First-principles data

| Formula | Space group | Functional | Result |
|---|---|---|---|
| Ag2Au8In | C2/m | DFT (r2SCAN) | ħω_p (r²SCAN) 6.68 eV; electrical resistivity of a square nanowire 8 nm wide at 300 K (r2SCAN) 20.5 μΩ cm; resistivity due to phonon scattering at 77 K, calculated with Ziman's formula 1.72 μΩ cm; r2SCAN Drude scattering time τ at 300 K 14.3 fs; r2SCAN relative temperature coefficient of the electron-phonon resistivity, d(ln ρ)/dT, at 300 K 0.340 % per K; ρ_max/ρ_min over crystal directions in r2SCAN 1.15 |
| OsTm3 | No. 62 | DFT (r2SCAN) | ħω_p (r²SCAN) 2.07 eV; electrical resistivity of a square nanowire 8 nm wide at 300 K (r2SCAN) 139.9 μΩ cm; resistivity due to phonon scattering at 77 K, calculated with Ziman's formula 23.11 μΩ cm; r2SCAN Drude scattering time τ at 300 K 10.7 fs; r2SCAN relative temperature coefficient of the electron-phonon resistivity, d(ln ρ)/dT, at 300 K 0.342 % per K; ρ_max/ρ_min over crystal directions in r2SCAN 1.14 |
| AsSc5Se5 | No. 12 | DFT (r2SCAN) | ħω_p (r²SCAN) 3.46 eV; electrical resistivity of a square nanowire 8 nm wide at 300 K (r2SCAN) 39.3 μΩ cm; electrical resistivity due to phonon scattering at 77 K, calculated with Ziman's formula and the r2SCAN functional 3.37 μΩ cm; r2SCAN Drude scattering time τ at 300 K 14.4 fs; r2SCAN relative temperature coefficient of the electron-phonon resistivity, d(ln ρ)/dT, at 300 K 0.378 % per K; ρ_max/ρ_min over crystal directions in r2SCAN 1.43 |
| Ac3Cu2Ge4 | No. 12 | the bands' velocities (r²SCAN, with PBEsol's spin-orbit correction) | ħω_p (r²SCAN) 2.62 eV |
| ReSiZr | No. 189 | the bands' velocities (r²SCAN, with PBEsol's spin-orbit correction) | ħω_p (r²SCAN) 2.17 eV |
| CsNd3Se4 | No. 194 | DFT (r2SCAN) | ħω_p (r²SCAN) 3.06 eV; resistivity due to phonon scattering at 77 K, calculated with Ziman's formula 25.31 μΩ cm; r2SCAN Drude scattering time τ at 300 K 4.5 fs; r2SCAN relative temperature coefficient of the electron-phonon resistivity, d(ln ρ)/dT, at 300 K 0.342 % per K; ρ_max/ρ_min over crystal directions in r2SCAN 7.97; r2SCAN electron-phonon resistivity at 300 K in the lowest-resistivity direction 82.78 μΩ cm |
| Li4Sn3 | No. 71 | DFT (r2SCAN) | ħω_p (r²SCAN) 6.09 eV; electrical resistivity of a square nanowire 8 nm wide at 300 K (r2SCAN) 14.7 μΩ cm; resistivity due to phonon scattering at 77 K, calculated with Ziman's formula 2.88 μΩ cm; r2SCAN Drude scattering time τ at 300 K 8.3 fs; r2SCAN relative temperature coefficient of the electron-phonon resistivity, d(ln ρ)/dT, at 300 K 0.358 % per K; ρ_max/ρ_min over crystal directions in r2SCAN 4.83 |
| AuPb3 | No. 121 | the bands' velocities (r²SCAN, with PBEsol's spin-orbit correction) | ħω_p (r²SCAN) 3.09 eV |
| Nb2SeTe2 | No. 12 | DFT (r2SCAN) | ħω_p (r²SCAN) 1.54 eV; electrical resistivity of a square nanowire 8 nm wide at 300 K (r2SCAN) 159.7 μΩ cm; electrical resistivity due to phonon scattering at 77 K, calculated with Ziman's formula and the r2SCAN functional 31.22 μΩ cm; r2SCAN Drude scattering time τ at 300 K 12.2 fs; r2SCAN relative temperature coefficient of the electron-phonon resistivity, d(ln ρ)/dT, at 300 K 0.353 % per K; ρ_max/ρ_min over crystal directions in r2SCAN 6.05 |
| Ca2Zn5Ge | Cmcm | DFT (r2SCAN) | ħω_p (r²SCAN) 3.80 eV; electrical resistivity of a square nanowire 8 nm wide at 300 K (r2SCAN) 51.1 μΩ cm; electrical resistivity due to phonon scattering at 77 K, calculated with Ziman's formula and the r2SCAN functional 8.70 μΩ cm; r2SCAN Drude scattering time τ at 300 K 7.2 fs; r2SCAN relative temperature coefficient of the electron-phonon resistivity, d(ln ρ)/dT, at 300 K 0.352 % per K; resistivity anisotropy ρ_max/ρ_min 1.83 |
| OZnZr3 | No. 63 | DFT (r2SCAN) | ħω_p (r²SCAN) 3.47 eV; electrical resistivity of a square nanowire 8 nm wide at 300 K (r2SCAN) 33.8 μΩ cm; resistivity due to phonon scattering at 77 K, calculated with Ziman's formula 8.37 μΩ cm; r2SCAN Drude scattering time τ at 300 K 7.4 fs; r2SCAN relative temperature coefficient of the electron-phonon resistivity, d(ln ρ)/dT, at 300 K 0.367 % per K; ρ_max/ρ_min over crystal directions in r2SCAN 5.52 |
| Hf2OZr | No. 9 | DFT (r2SCAN) | ħω_p (r²SCAN) 2.10 eV; electrical resistivity of a square nanowire 8 nm wide at 300 K (r2SCAN) 52.3 μΩ cm; electrical resistivity due to phonon scattering at 77 K, calculated with Ziman's formula and the r2SCAN functional 8.57 μΩ cm; r2SCAN Drude scattering time τ at 300 K 20.5 fs; r2SCAN relative temperature coefficient of the electron-phonon resistivity, d(ln ρ)/dT, at 300 K 0.369 % per K; ρ_max/ρ_min over crystal directions in r2SCAN 2.42 |